crystal & space group & system & method & remark & result & measured \\
\hline
fluorite-type PtSn$_2$ & #225 & - & DFT-r2SCAN & - & lattice constant a 6.480 Å & a = 6.425 Å (fluorite type) \\
rutile TiO$_2$ codoped with 1 Al_Ti and 1 Ta_Ti per 8 f.u. & - & lowest-energy arrangement identified, zero stress, space group Cm (No. 8), axes of the ideal rutile cell with a ≤ b & DFT-PBEsol & not checked against measurements & lattice constant a 4.592 Å; lattice constant b 4.592 Å; lattice constant c 2.949 Å; volume per formula unit 31.10 Å³; largest deviation of a cell angle from 90° 0.2 degrees & - \\
layered hexagonal Ga$_{0.75}$Sc$_{0.25}$N doped with 16.7 cat% Al, held flat & - & no applied stress, one SQS realization with cell contents Ga$_{28}$Sc$_{12}$Al$_8$N$_{48}$ & DFT-PBEsol & - & lattice constant a 3.415 Å; lattice constant c 4.489 Å & - \\
polar orthorhombic (Pca21) Hf0.5Zr0.5O2 with La on 12.5% of the cation sites and compensating vacancies on 3.12% of the O sites & - & (001) film at 0% biaxial strain, one quasi-random Hf14Zr14La4O62 cell & DFT (LDA) & not checked against measurements; the polar phase is strongly distorted & lattice constant a 5.228 Å; lattice constant b 5.067 Å; lattice constant c 5.112 Å & - \\
O-deficient orthorhombic Pca2_1 HfO$_2$ with uncompensated vacancies on 1.56% of the O sites & - & supercell of Hf$_{32}$O$_{63}$, σ$_{ij}$ = 0 for all components & DFT (LDA) & not checked against measurements & lattice constant a 5.181 Å; lattice constant b 4.976 Å; lattice constant c 4.988 Å & - \\
hexagonal zirconium monophosphide & - & - & DFT-r2SCAN & - & lattice constant a 3.710 Å; lattice constant c 12.562 Å & a = 3.677, c = 12.52 Å (β, hexagonal TiP type, X-ray powder diffraction) \\
polar Pca2₁ phase of Hf$_{0.5}$Zr$_{0.5}$O$_2$ with 12.5 cat.% Ga and compensating vacancies on 3.12% of O sites & - & (001) thin film under 0% biaxial strain, one quasirandom Hf$_{14}$Zr$_{14}$Ga$_4$O$_{62}$ supercell & r2SCAN+rVV10 & not checked against measurements & lattice constant a 5.251 Å; lattice constant b 5.015 Å; lattice constant c 5.061 Å & - \\
rocksalt-structured Al$_{0.67}$Sc$_{0.33}$N with substitutional Ga at a cation fraction of 33.3% & - & no applied stress, one SQS realization with cell contents Sc$_{16}$Al$_{16}$Ga$_{16}$N$_{48}$ & DFT-r2SCAN & - & lattice constant a 4.272 Å & - \\
Y-doped wurtzite Al$_{0.75}$Sc$_{0.25}$N with Y on 8.33% of cation sites & - & (0001) thin film under -1% biaxial strain, one quasirandom Al$_{32}$Sc$_{12}$Y$_4$N$_{48}$ supercell & DFT-PBEsol & not checked against measurements & lattice constant a 3.257 Å; lattice constant c 5.075 Å & - \\
oxygen-deficient Mg-doped rutile TiO$_2$ (1 Ti-site Mg and 1 O vacancy in 8 f.u.) & - & most stable configuration found, (110)-oriented film coherently strained on SnO$_2$, P1 symmetry, ideal rutile axes with a ≤ b & DFT (LDA) & not checked against measurements; for one orientation of the dopants & lattice constant a 4.543 Å; lattice constant b 4.565 Å; lattice constant c 3.192 Å; volume per formula unit 33.06 Å³; largest deviation of a cell angle from 90° 2.8 degrees & - \\
wurtzite AlN co-doped with Ga (16.7% of cation sites) and La (16.7% of cation sites) & - & no applied stress, one SQS realization with cell contents Al$_{32}$Ga$_8$La$_8$N$_{48}$ & DFT-HSE06 & not checked against measurements & lattice constant a 3.260 Å; lattice constant c 5.211 Å & - \\
magnesium and tantalum co-doped zinc blende AlN, 16.7 at.% Mg and 8.33 at.% Ta on the cation sublattice & - & no applied stress, one SQS realization with cell contents Al$_{36}$Mg$_8$Ta$_4$N$_{48}$ & r2SCAN+rVV10 & not checked against measurements & lattice constant a 4.459 Å & - \\